{"compound": "TbTmMgS4", "space_group": "Imma", "method": "r2SCAN shifted to the HSE06 gap", "remark": "4f levels left out", "theoretical onset above band gap [eV]": 0.73, "onset of direct absorption at 10 per μm [eV]": 3.86, "direct absorption at 589 nm [per μm]": 0.00, "efficiency of an ideal solar cell 0.5 μm thick by direct absorption [%]": 1.5}
{"compound": "sodium barium iron oxide (NaBa3FeO6)", "space_group": "R-3c, No. 167", "method": "r2SCAN+U shifted to the HSE06 gap", "theoretical onset above band gap [eV]": 0.05, "onset of direct absorption at 10 per μm [eV]": 2.76, "direct absorption at 589 nm [per μm]": 0.00, "efficiency of an ideal solar cell 0.5 μm thick by direct absorption [%]": 9.0}